formula  symmetry  method  remark  formation energy [eV atom⁻¹]
CdZnTe2  P3m1  PBEsol  -  -0.36
Ag<sub>2</sub>F<sub>3</sub>  R-3c  SevenNet-l3i5 (machine-learned potential)  doubtful: it relaxed to a cell whose proportions differ from the given one's by over 8%  -1.11
Al<sub>2</sub>GeGa<sub>5</sub>  P3m1  r²SCAN  -  0.17
InP<sub>3</sub>  R-3m  PBE  -  -0.08
HfCu  Pm-3m  revPBE  -  -0.10
ordered Mg<sub>0.25</sub>Zn<sub>0.75</sub>O  Amm2  MACE-MPA-0 (machine-learned potential)  -  -1.87
La3Pt2  R-3  r²SCAN  -  -1.08
Cd<sub>3</sub>B<sub>2</sub>Sn<sub>3</sub>C<sub>2</sub>  P-6m2  PET-MAD-S 1.6 (machine-learned potential)  -  0.92